DFT results

Within AMSET without the carriers' screening of phonons (r2SCAN's bands fitted to HSE06's, with spin-orbit coupling), Y3Au3Sb4 in I-43d (temperature: 600, bands: hse06, carriers: holes, doping: 19) is found to have a Seebeck coefficient calculated with AMSET at 600 K and a hole concentration of 10¹⁹ cm⁻³ of 524 uV/K, a (S²σ)_max for hole doping (AMSET, T = 600 K) of 65.7 μW/(cm K²), a maximum p-type power factor along the best axis at 600 K from AMSET of 65.7 μW/(cm K²), an AMSET p-type PF_best/PF_worst at 600 K and the optimal doping for the best axis of 1.0 and a peak p-type ZT at 600 K with an assumed lattice thermal conductivity of 1.90. PHF4 in Pbcm was studied in r2SCAN+rVV10, where its density equals 2.53 g cm⁻³, its E_compound − E_competing phases equals 22 meV per atom and its cohesive energy Ec equals 3.86 eV/atom. Within r2SCAN, rhombohedral YOF is found to have a G of 70 GPa and an elastic modulus of 180 GPa. half-Heusler ZrNiSn was studied in r2SCAN, where its density equals 7.81 g cm⁻³, its E_compound − E_competing phases equals -204 meV per atom and its cohesive energy Ec equals 5.29 eV/atom. When it is measured, the density is 7.81 g/cm³ (MgAgAs type, X-ray density, X-ray powder diffraction). ordered MoTe₁.₅Se₀.₅ in P6₃/mmc (temperature: 300) was studied in Boltzmann equation in PET-MAD, on a structure that the potential relaxed and DFT didn't, where its average lattice thermal conductivity at 300 K from the Boltzmann transport equation with a machine-learned potential equals 18.90 W/(m K), its direction-averaged LTC in the isotopically pure limit at 300 K (MLP-based phonon BTE) equals 19.64 W/(m K), its mean frequency-normalised phonon linewidth at 300 K from MLIP-based Boltzmann transport equals 0.51 %, its off-diagonal share of the lattice thermal conductivity at 300 K in an MLIP-based BTE calculation equals 0.91 %, its 4ph share of the total scattering rate of heat-carrying phonons at 300 K (phonon BTE with an ML potential) equals 3.6 % and its MLIP-BTE mean free path Λ50 at 50% thermal conductivity accumulation at 300 K equals 202.3 nm. Within r2SCAN, Ho5Si3C in P63/mcm is found to have a mean atomic volume of 22 Å^3/atom. SnP2Se3S3 in R3 was studied in r2SCAN+rVV10, where its E_form equals -0.3 eV/atom. Within r2SCAN, Hg1 O2 Sr1 in R3̄m is found to have a G of 14 GPa and an elastic modulus of 39 GPa. Cu1 S2 in Pa3̄ was studied in HSE06, where its calculated energy gap equals 0.0 eV. In the lab, it shows a band gap of 0 eV (pyrite, a metal, no gap). Ge1 Li1 Zn2 in Fm3̄m was studied in r2SCAN, where its E_form equals 0.0 eV/atom. Within r2SCAN, a CaB₂O₄-I(001) slab is found to have a surface formation energy of 0.4 J/m^2. Within r2SCAN, Ni2 O7 Y2 in Fd3̄m (temperature: 300, grain: 50) is found to have a c-axis lattice thermal conductivity at 300 K from the Boltzmann transport equation with r2SCAN of 9.97 W/(m K) and a proportion of κ_lat remaining with grain-boundary scattering in 50 nm grains at 300 K (r²SCAN meta-GGA) of 48 %. The (010) surface of Hg2GeSe4 in Pc was studied in r2SCAN+rVV10, where its E_vac − E_VBM equals 5.8 eV. Within r2SCAN, ordered LiMg₀.₅Hg₀.₃₇₅Zn₀.₁₂₅P in P4̄m2 is found to have a mean atomic volume of 18 Å^3/atom. Within HSE06, ordered AgInTe₁.₅Se₀.₅ in C2 (temperature: 300) is found to have a lattice thermal conductivity along the c axis at 300 K (BTE, HSE06) of 1.60 W/(m K). Within r2SCANh, ScGa7P8 in F-43m is found to have a calculated electronic band gap Eg with SOC included of 2.17 eV, a density of 3.87 g cm⁻³ and an E_compound − E_competing phases of 121 meV per atom. Within HSE06, O7 Pt3 Zn1 in R3̄ is found to have a net magnetization of 0.0 μB/atom. Within r2SCAN, Al2 O6 Se1 in Pnnm is found to have an aa component of the lattice thermal conductivity tensor at 300 K (BTE with r2SCAN force constants) of 22.65 W/(m K), a r2SCAN lattice thermal conductivity κL in the b direction at 300 K from the phonon Boltzmann equation of 30.23 W/(m K), a c-axis lattice thermal conductivity at 300 K from the Boltzmann transport equation with r2SCAN of 28.28 W/(m K), a phonon mean free path at which the normalized cumulative κL reaches 0.5 (BTE with r2SCAN, T = 300 K) of 70.1 nm, an isotope-pure κph at T = 300 K, averaged over directions (BTE, r2SCAN) of 27.65 W/(m K) and a proportion of heat-carrying phonon scattering due to four-phonon interactions in an r2SCAN BTE calculation at 300 K of 1.7 %. Na2TaNbO4 in Pmma was studied in r2SCAN, where its density equals 7.33 g cm⁻³, its E_compound − E_competing phases equals 5 meV per atom and its cohesive energy Ec equals 5.95 eV/atom. Ba2 Ge1 S4 in Pnma was studied in r2SCAN with the gap of HSE06, with independent particles, where its thin-film extinction coefficient (k) at λ = 193 nm equals 1.38 and its film refractive index at 193 nm equals 2.75. K1 Li1 Na1 P7 in P2₁2₁2₁ was studied in r2SCAN, where its mean atomic volume equals 24 Å^3/atom. Within r2SCAN, Ni4 Pd5 in I4/mmm is found to have a mean atomic volume of 13 Å^3/atom. Within r2SCAN+rVV10, CuAu-ordered In₀.₅Ga₀.₅P (temperature: 300) is found to have a highest principal lattice thermal conductivity (LTC) at 300 K from an r2SCAN phonon BTE calculation of 62.07 W/(m K), an isotope-pure κph at T = 300 K, averaged over directions (BTE, r2SCAN) of 60.50 W/(m K), a proportion of heat-carrying phonon scattering due to four-phonon interactions in an r2SCAN BTE calculation at 300 K of 26.5 %, a phonon mean free path at which the normalized cumulative κL reaches 0.5 (BTE with r2SCAN, T = 300 K) of 450.2 nm, an aa component of the lattice thermal conductivity tensor at 300 K (BTE with r2SCAN force constants) of 62.07 W/(m K) and a r2SCAN lattice thermal conductivity κL in the b direction at 300 K from the phonon Boltzmann equation of 62.07 W/(m K). As1 Cu3 S3 in R3c was studied in r2SCAN+rVV10, where its G equals 23 GPa and its elastic modulus equals 59 GPa.